an O vacancy near the interface of amorphous La2O3 on amorphous SiO2, 4.9 Å into the amorphous La2O3 from interface 1, at a site bonded to 4 La / HISS (remark: one site in one model; the glass itself may hold the carrier; includes a wider rearrangement of the stack; the carrier is trapped on other atoms nearby; not converged with the cell's size; the same calculation in HSE06 missed its lab check) / transition level above valence band of amorphous La2O3 (0/-1): 4.83 eV / transition level above valence band of amorphous La2O3 (-1/-2): 5.06 eV